trigonal Ca2CN2F2 [P-3m1] was studied in DFT (r2SCAN), where its volume equals 14.2 Å³ per atom.

tetragonal Zr2InSn [P4/mmm] was studied in r2SCAN+SOC, where its volume equals 22.1 Å³ per atom.